Task: estimate the r2SCAN result for SrTiO2(TeO3) (space group P21/c).
Answer: calculated E_gap 3.42 eV

Q: What does r2SCAN+rVV10 give for HfNiAs2 (space group R-3m)?
A: The calculated E_gap is 0.00 eV.

Task: estimate the HSE06 result for gallium vanadium oxide (GaV2O4) (space group I-4m2).
Answer: calculated E_gap 0.78 eV

Task: estimate the r2SCAN+U result for YCu3CrTc3O12 (space group R-3).
Answer: calculated E_gap 0.73 eV

Task: estimate the r2SCAN+rVV10 result for CuWNO6 (space group P-1).
Answer: calculated E_gap 1.07 eV

Task: estimate the GW (G0W0@HSE06) result for Na2ZnOF2 (space group Cmc21).
Answer: calculated E_gap 6.42 eV

Q: What does HSE06 give for CaMg(BO3)F (space group Pnma)?
A: The calculated E_gap is 6.40 eV.

Q: What does HSE06 give for calcium niobium oxide (Ca3NbO5) (space group C2/m)?
A: The calculated E_gap is 1.26 eV.

Task: estimate the r2SCAN+U result for nickel indium oxide (Ni2In2O5) (space group C2/c).
Answer: calculated E_gap 1.76 eV

Task: estimate the HSE06 result for barium niobium technetium oxide (Ba3Nb2Tc2O12) (space group Pn-3m).
Answer: calculated E_gap 1.45 eV

Q: What does r2SCAN+rVV10 give for In2GeSe5 (space group C2221)?
A: The calculated E_gap is 1.12 eV.

Q: What does HSE06+D3 give for thallium indium selenide (Tl2In2Se3) (space group P21/c)?
A: The calculated E_gap is 1.00 eV.

Task: estimate the PBEsol result for iron beryllium silicide (Fe4Be3Si) (space group I4/mcm).
Answer: calculated E_gap 0.00 eV

Task: estimate the HSE06 result for gadolinium indium oxide (Gd3In5O12) (space group Ia-3d).
Answer: calculated E_gap 3.40 eV

Q: What does r2SCAN give for Ga8Si (space group C2/m)?
A: The calculated E_gap is 0.00 eV.

Task: estimate the r2SCAN result for yttrium niobium fluoride (YNbF6) (space group Cmmm).
Answer: calculated E_gap 0.80 eV

Q: What does r2SCAN give for copper magnesium oxide (Cu4MgO3) (space group P2/c)?
A: The calculated E_gap is 0.66 eV.

Task: estimate the r2SCAN result for InBS3 (space group P-1).
Answer: calculated E_gap 2.17 eV

Q: What does r2SCAN give for TiVSb (space group P-3m1)?
A: The calculated E_gap is 0.00 eV.

Task: estimate the evGW0 result for claudetite (As2O3) (space group P21/c).
Answer: calculated E_gap 6.35 eV
In experiments on it, the band gap is 4.0 eV (monoclinic).

Task: estimate the PBEsol result for lithium tantalum oxide (LiTa12O12) (space group P4/mmm).
Answer: calculated E_gap 0.00 eV

Task: estimate the r2SCAN result for thorium titanium nitride (ThTi6N2) (space group P-421m).
Answer: calculated E_gap 0.00 eV

Task: estimate the HSE06+D3 result for Ti2SeS2 (space group C2/c).
Answer: calculated E_gap 0.78 eV

Q: What does HSE06 give for K2TiO2Te (space group Cmcm)?
A: The calculated E_gap is 2.89 eV.

Task: estimate the r2SCAN result for vanadium oxide (V4O5) (space group I4/m).
Answer: calculated E_gap 0.36 eV

Task: estimate the r2SCAN result for zinc titanium oxide (Zn3TiO5) (space group P-3c1).
Answer: calculated E_gap 1.69 eV

Q: What does r2SCAN give for Cs2SiP2 (space group Ibam)?
A: The calculated E_gap is 1.62 eV.

Task: estimate the r2SCAN+U result for Cs2BaU2O7 (space group I4/mmm).
Answer: calculated E_gap 2.43 eV

Q: What does r2SCAN give for strontium nickel gallium silicide (Sr2NiGa5Si) (space group Pmma)?
A: The calculated E_gap is 0.00 eV.

Q: What does r2SCAN give for sodium rhodium oxide (Na3RhO2) (space group Ibam)?
A: The calculated E_gap is 0.00 eV.

Task: estimate the r2SCAN+U result for FePO4 (space group I-4).
Answer: calculated E_gap 3.30 eV

Task: estimate the r2SCAN+rVV10 result for Ta3SiBi2 (space group P1).
Answer: calculated E_gap 0.00 eV